First-principles data

1. Ta₂AlTiC₄ (P2/m), neutral Ta-on-Ti antisite, 32-atom cell, from the pure elements: PET-OMAD-S (machine-learned potential) energy of formation 0.47 eV
2. RuNb₄ (P-1), neutral H at an interstitial site, 35-atom cell, Ru-rich: PBEsol energy of formation -0.23 eV
3. GaInAg₂Sr (Imm2), neutral interstitial Ga, 25-atom cell, from the pure elements: WC (remark: doubtful: it includes the strain energy of another functional's geometry) energy of formation 0.58 eV
4. AgAu₂Pd₉ (P4/mmm), neutral N at an interstitial site, 24-atom cell, from the pure elements: r2SCAN+D3(BJ)-ATM energy of formation 2.48 eV
5. Ga₃In₂P₃As₂ (R3m), neutral Ga vacancy defect (site 1 of 3), 40-atom cell, from the pure elements: HSE06 (remark: doubtful: it includes the strain energy of another functional's geometry) energy of formation 4.01 eV
6. AlIn₂AsSb₂ (Pm), neutral Al vacancy defect (next to 2 As and 2 Sb), 24-atom cell, from the pure elements: r²SCAN (remark: doubtful) energy of formation 2.74 eV
7. AuSn3 (C2), neutral Au vacancy (site 3 of 3), 32-atom cell, Sn-rich: PBEsol energy of formation 0.32 eV
8. ZrHf₅N₆ (R32), neutral Zr vacancy defect, 48-atom cell, from the pure elements: MACE-MPA-0 (machine-learned potential) energy of formation 3.09 eV
9. ZrScPSe (R3m), neutral interstitial Se, 52-atom cell, from the pure elements: r2SCAN+D3(BJ) energy of formation 2.95 eV
10. TiSi3O8 (P3), neutral Si interstitial, 36-atom cell, from the pure elements: HSE06 energy of formation 3.51 eV
11. Hf2PdNi3Al2 (P-4m2), neutral Ni-on-Hf antisite, 32-atom cell, from the pure elements: r2SCAN+rVV10 energy of formation 1.86 eV
12. Pt₄HfS₂Se₈ (P-3m1), neutral Se vacancy defect (site 4 of 4), 45-atom cell, from the pure elements: r2SCAN+D3(BJ) energy of formation 2.01 eV
13. Zr₂BTe (P6₃/mmc), neutral Zr vacancy defect, 32-atom cell, from the pure elements: LDA (remark: doubtful: it includes the strain energy of another functional's geometry) energy of formation 5.60 eV
14. Fe₂ScYCGe₂ (Cm), neutral interstitial Y, 28-atom cell, from the pure elements: HSE06 (remark: doubtful: it includes the strain energy of another functional's geometry) energy of formation 4.22 eV
15. MgB (R-3m), neutral B vacancy, 52-atom cell, B-rich: MACE-MPA-0 (machine-learned potential) energy of formation 1.66 eV
16. WSnCdO₆ (P4₂nm), neutral O vacancy defect (3-fold site), 36-atom cell, from the pure elements: optPBE-vdW energy of formation 3.16 eV
17. PdTeSe (P2₁/m), neutral Se vacancy defect, 48-atom cell, from the pure elements: HSE06 (remark: doubtful: it includes the strain energy of another functional's geometry) energy of formation 0.53 eV
18. Al₄Ta₂Zr (I4/mmm), neutral Zr-on-Al antisite, 28-atom cell, from the pure elements: LDA (remark: doubtful: it includes the strain energy of another functional's geometry) energy of formation 1.43 eV
19. Al₄In₂PSb₅ (P1), neutral In vacancy defect (next to 1 P and 3 Sb), 24-atom cell, from the pure elements: PET-OMat-S (machine-learned potential) energy of formation 2.48 eV
20. Al₂GaN₃ (C2/m), neutral N vacancy defect (site 1 of 4), 48-atom cell, from the pure elements: SevenNet-0+D3(BJ) (machine-learned potential) energy of formation 5.63 eV
21. Hf₃SSeTe₄ (P3m1), neutral Hf vacancy defect (next to 3 S), 36-atom cell, from the pure elements: rev-vdW-DF2 (remark: doubtful: it includes the strain energy of another functional's geometry) energy of formation 4.48 eV
22. RhCsSe₂ (P-3m1), neutral Cs vacancy defect, 36-atom cell, from the pure elements: PET-OMat-S (machine-learned potential) energy of formation 0.68 eV
23. RuScBa₂O₆ (Fm-3m), neutral interstitial Ba, 30-atom cell, from the pure elements: r²SCAN (remark: not the ground state) energy of formation 7.88 eV
24. Pt₂MgSi₂ (C2/m), neutral C at an interstitial site, 30-atom cell, from the pure elements: r²SCAN energy of formation 2.47 eV